DFT results

According to r²SCAN, Tb on Cd2SeTe(110) has an energy per unit interface area of -2.29 J m⁻².
At the r²SCAN+rVV10 with HSE06 band edges level, a monoclinic LuNbO4 (010)/tetragonal CaMoO4 (112) junction shows a ΔE_v (film relative to the substrate) of 0.12 eV and a ΔE_c (film relative to the substrate) of 0.51 eV.
At the r²SCAN+rVV10 level, cubic YZn (110) deposited on monoclinic HfTe3 (001) shows a work of separation W_sep of 1.57 J m⁻², a smallest cross-interface atomic separation of 3.07 Å and a Φ(film) − Φ(substrate) of -1.32 eV.
At the r²SCAN+rVV10 with HSE06 band edges level, Amm2 BaTiO3(010) on P-62m CaP(10-10) shows a ΔE_v (film relative to the substrate) of -2.68 eV and a ΔE_c (film relative to the substrate) of -0.19 eV.
According to HSE06, a tetragonal InGaAs2 (100) [zincblende (110)]/tetragonal CdSnAs2 (110) junction (remark: not checked against measurements) has a ΔE_v (film relative to the substrate) of -0.03 eV and a ΔE_c (film relative to the substrate) of 0.37 eV.
According to r²SCAN+rVV10, Ti-terminated Ti2SC (0001) (211 MAX structure) with a Bi (0001) overlayer has a work of separation W_sep of 2.53 J m⁻², a metal–substrate work of adhesion W_a (not exceeding 2σ_metal) of 0.62 J m⁻², an equilibrium wetting angle θ_eq of 0 deg and an interface spacing of 2.34 Å.
At the r²SCAN+rVV10 with HSE06 band edges level, a vertical ZrSeS/HfSe2 heterostructure of monolayers (remark: this method failed a lab check: barrier for holes) shows a ΔE_v (bottom layer relative to the top layer) of 0.357 eV.
At the r²SCAN+rVV10 with HSE06 band edges level, C2/m TaSb2(20-1) on Pnma GdAlO3(001) (remark: this method failed a lab check: a barrier's change between two metals on one substrate; 4f levels left out) shows an n-SBH of 3.35 eV and a p-SBH of 3.49 eV.
At the r²SCAN+rVV10 level, Y(0001) on SiC(110) (zinc blende structure) (remark: this method failed its lab check) shows a work of separation W_sep of 3.73 J m⁻², a metal–substrate work of adhesion W_a (not exceeding 2σ_metal) of 2.42 J m⁻² and an equilibrium wetting angle θ_eq of 0 deg.
According to r²SCAN+rVV10, Fd-3m LaPt2(111) on P-3m1 Ta2C(0001) has a work of separation W_sep of 3.73 J m⁻², a smallest cross-interface atomic separation of 2.76 Å and a Φ(film) − Φ(substrate) of -1.07 eV.
At the r²SCAN+rVV10 with HSE06 band edges level, a hexagonal CuScO2 (10-10)/chalcopyrite-type CuPN2 (110) junction shows a ΔE_v (film relative to the substrate) of -0.16 eV and a ΔE_c (film relative to the substrate) of 0.20 eV.
According to r²SCAN, an Au3In contact on AlGaAs2 (110) has an energy per unit interface area of 0.49 J m⁻².